Calculated properties

Within r²SCAN+U, gamma-MnO2 in C2/m is found to have a root-mean-square displacement of Mn along one axis at 0 K of 0.034 Å and a root-mean-square displacement of O along one axis at 0 K of 0.050 Å. Within r2SCAN, Li$_{2}$CdGeS$_{4}$ in No. 31 is found to have a root-mean-square displacement of Li along one axis at 0 K of 0.092 Å, a root-mean-square displacement of Cd along one axis at 0 K of 0.047 Å, a root-mean-square displacement of Ge along one axis at 0 K of 0.042 Å and a root-mean-square displacement of S along one axis at 0 K of 0.055 Å. Within r²SCAN+rVV10, BaSr$_{2}$S$_{3}$ in No. 164 is found to have a root-mean-square displacement of Ba along one axis at 0 K of 0.039 Å, a root-mean-square displacement of Sr along one axis at 0 K of 0.043 Å and a root-mean-square displacement of S along one axis at 0 K of 0.054 Å. ZrCuSiAs-type LaZnAsO was studied in r2SCAN, where its root-mean-square displacement of La along one axis at 0 K equals 0.034 Å, its root-mean-square displacement of Zn along one axis at 0 K equals 0.048 Å, its root-mean-square displacement of As along one axis at 0 K equals 0.042 Å and its root-mean-square displacement of O along one axis at 0 K equals 0.057 Å.